Computed values

| formula | space group | system | theory | remark | result |
|---|---|---|---|---|---|
| zirconium tin sulfide (ZrSnS4) | C2/c, #15 | - | GLLB-SC | - | conduction-band effective mass 0.67 m0 |
| intermetallic CoPtNi3Al3 (110) surface | P4mm, #99 | 10.0 Å slab | PET-OMat-S (machine-learned potential) | - | surface formation energy 1.8 J m-2 |
| In3As2P | Cmc21 | - | PBEsol | - | ΔH_f -0.2 eV atom⁻¹ |
| potassium titanium sulfide (KTiS2) | R3m, #160 | - | PBEsol+DMFT | - | largest screened d-shell local moment in the paramagnetic phase 0.447 Bohr magnetons; largest equal-time local magnetic moment of any d shell 1.539 Bohr magnetons; m*/m_band 1.496 |
| tantalum nickel telluride (TaNi2Te2) | Pnma, #62 | 2D form, 1 monolayer | r2SCAN+D3(BJ) | - | work function φ 4.4 eV |
| intermetallic In5Sn (10-10) surface | R32, #155 | 9.9 Å slab | LDA | doubtful | D(E) averaged from about 0.2 eV below to about 0.2 eV above E_F 0.404 states/eV per atom |
| intermetallic Ca8Cu3Ni | Pm, #6 | - | r2SCAN | - | D(E) averaged from about 0.4 eV below to about 0.4 eV above E_F 0.724 states/eV per atom; Ca2Ni–Ca2Cu mixing energy (Pnma endmembers as reference) 0.402 meV per atom |
| ClKMoO5P (100) surface | P4/nmm, #129 | 6.4 Å slab | rMS-RPBEl | - | maximum site-projected spin moment 0.866 Bohr magnetons |